DFT results

[r2SCAN+rVV10//rev-vdW-DF2] CH2CCHC* + O* → CHCCHC* + OH* step on the (111) surface of Rh (remark: the same calculation in rev-vdW-DF2 missed its lab check; the slab's lower magnetic state isn't used): activation energy relative to the separately adsorbed reactants = 1.67 eV
[optB88-vdW//rev-vdW-DF2] the reaction RuCl2(CO)3* + O* → RuCl2(CO)2* + CO2* on Ru(0001) (remark: the same calculation in rev-vdW-DF2 missed its lab check; the saddle is only one stage's, and another may be higher; DFT didn't follow the whole path; further bonds break past the saddle): activation energy relative to the separately adsorbed reactants = 1.72 eV
[rev-vdW-DF2] surface reaction Al(CH3)2Cl* + TiBr4* → Al(CH3)2BrCl* + TiBr3* on the Al-terminated γ-TiAl(110) surface (remark: this method missed its lab check; the program warned about an electronic state; close to its periodic image, so may depend on the cell's size; only an estimate, as no saddle converged; further bonds break past the saddle): activation energy relative to the separately adsorbed reactants = 1.00 eV
[optB88-vdW//rev-vdW-DF2] the reaction H2* + O* → OH* + H* on Mo(110) precovered with 10.7 O per nm², 1.12 nm² cell (remark: the same calculation in rev-vdW-DF2 missed its lab check on clean surfaces' barriers; the layer has a lower arrangement that the search missed; the layer rearranges into a higher form than its reference, and a lower one may exist): activation energy relative to the separately adsorbed reactants = 1.37 eV